compound	space group	case	method	minimum optical phonon frequency ω_min at the Γ point (imaginary modes negative) [1/cm]
In3AlPAs3	Pmm2	at 2 GPa	PET-MAD-S 1.6 (machine-learned potential)	48.96